First-principles data

Q: What does r²SCAN give for O on N's site next to a vacancy of Al in wurtzite AlN (P63mc) (charge -1, C1 but nearly Cs symmetry, atom: the defect's O, with 3 Al as neighbours)?
A: The on-site force constant along the stiffest axis (all other atoms fixed) is 22.8 eV/Å², the second-largest eigenvalue of the single-atom Hessian (all other atoms frozen) is 20.7 eV/Å² and the minimum principal value of the onsite force-constant tensor Φ_ii (all other atoms clamped) is 8.21 eV/Å².